Simulation summary

crystal  symmetry  case  functional  remark  result
α-cristobalite SiO2(101) with 4.9 single silanols per nm²  -  band of the bend of OH bonded to Si (mixed with the Si-O stretch of OH bonded to Si; 2 modes per cell) at the reacting site before the step O-HfBr3* + NH3 → O-HfBr2(NH2)* + HBr (earlier: HfBr4 binds at O-H and loses Br as HBr), 1.6 nm² cell  GGA-PBEsol  such values missed their lab check in r2SCAN+rVV10  harmonic wavenumber (intensity-weighted mean) 891 cm-1
clean p(2×2)-reconstructed Ge(100) surface with asymmetric dimers  -  band of the rock of CH3 bonded to N (mixed with the rock of CH3 bonded to C; N-C stretch of CH2 bonded to C and N; the higher in wavenumber of 2 such; 6 modes per cell) at the reacting site after the step Hf(NEtMe)4 → Hf(NEtMe)3* + NEtMe*, in-plane cell area of 1.3 nm²  rev-vdW-DF2  the product may have lower forms  harmonic wavenumber (intensity-weighted mean) 1137 cm-1
β-Si3N4(0001) with 6.0 NH2 and 6.0 NH per nm²  -  gain peak (mostly the N-H stretch of weakly hydrogen-bonded NH bonded to Ru and Si) in the infrared difference spectrum (after less before, reacting groups only, field normal to the surface, 20 cm-1 line width) of the step N-H* + RuCp2 → N-Ru(C5H5)* + CpH, 1.5 nm² cell  r2SCAN+rVV10  such values missed their lab check in r2SCAN+rVV10; the product may have lower forms  harmonic wavenumber 3532 cm-1
HfSiO4  I41/amd  La on Hf's site next to P on Si's site, charge 0, C2v symmetry, local vibrational mode: the only one  HSE06 at r2SCAN's lattice  its lab check passed, but had no case like this; may lie within the host's longitudinal optical band  harmonic wavenumber 1148 cm-1
bare Mo(110)  -  band of the antisymmetric C-H stretch of CH3 bonded to N (2 modes per cell) at the reacting site after the step NMe2* → NMe* + CH3* (earlier: NMe2 is adsorbed alone), 1.1 nm² cell  r2SCAN+rVV10  such values missed their lab check in r2SCAN+rVV10; the product may have lower forms  harmonic wavenumber (intensity-weighted mean) 3046 cm-1; anharmonic wavenumber (Morse estimate) 2912 cm-1; harmonic wavenumber with D in place of H 2258 cm-1
aminated monoclinic-phase HfO2(001) surface with 3.8 nm⁻² bridging NH2 plus 3.8 nm⁻² bridging OH  -  band of the O-H stretch of hydrogen-bonded OH bonded to two Hf (the lower in wavenumber of 2 such; one mode per cell) at the reacting site after the step N-H* + MoO2Cl2 → N-MoO2Cl* + HCl, in-plane cell area of 1.1 nm²  rev-vdW-DF2  such values missed their lab check in r2SCAN+rVV10; the product may have lower forms  harmonic wavenumber 2665 cm-1
hexagonal gallium nitride  -  pair made of silicon incorporated on the gallium sublattice and lithium incorporated on the gallium sublattice, charge 0, Cs symmetry, local vibrational mode: the 2nd highest of 11, mostly of atoms other than the defect's Si and Li  r²SCAN  may lie within the host's longitudinal optical band  harmonic wavenumber 767 cm-1; harmonic wavenumber (³⁰Si in place of ²⁸Si at the defect's Si) 765 cm-1
Si(100)-(2×1), with one H on each dimer atom  -  band of the bend of CH bonded to two C and Hf (mixed with the C-C stretch of CH bonded to two C and Hf; the 3rd highest in wavenumber of 6 such; 6 modes per cell) at the reacting site after the step Si-H* + Hf(MeCp)2Me(OMe) → Si-Hf(MeCp)2(OMe)* + CH4, 1.2 nm² cell  GGA-PBEsol  the product may have lower forms  harmonic wavenumber (intensity-weighted mean) 1035 cm-1
hydroxyl-covered (0001) facet of hexagonal-phase La2O3 (10.0 OH/nm²)  -  band of the bend of OH bonded to Hf and two La (the 2nd highest in wavenumber of 3 such; one mode per cell) at the reacting site before the step O-H* + O-HfCl3* → (O)2HfCl2* + HCl (earlier: HfCl4 binds at O-H and loses Cl as HCl), in-plane cell area of 1.2 nm²  r2SCAN+rVV10  such values missed their lab check in r2SCAN+rVV10; one of several forms of this termination  harmonic wavenumber 791 cm-1; harmonic wavenumber with D in place of H 578 cm-1
a-InGaZnO4 with 6.9 surface OH sites per nm²  -  band of the Ga-C stretch of CH3 bonded to Ga (one mode per cell) at the reacting site after the step O-GaMe2* + H2O → O-GaMe(OH)* + CH4 (earlier: GaMe3 binds at O-H and loses Me as CH4), in-plane cell area of 1.2 nm²  GGA-PBEsol  such values missed their lab check in r2SCAN+rVV10; one small patch, and a learned potential made the glass; the product may have lower forms  harmonic wavenumber 586 cm-1
diamond(111), with one H on each top C atom  -  band of the skeletal bend at N bonded to two C and Hf (mixed with the skeletal bend at Hf bonded to C and three N; symmetric Hf-N stretch of N bonded to two C and Hf; one mode per cell) at the reacting site after the step C-H* + Hf(NMe2)4 → C-Hf(NMe2)3* + HNMe2, 0.9 nm² cell  r2SCAN+rVV10  the product may have lower forms  harmonic wavenumber 325 cm-1; harmonic wavenumber with D in place of H 284 cm-1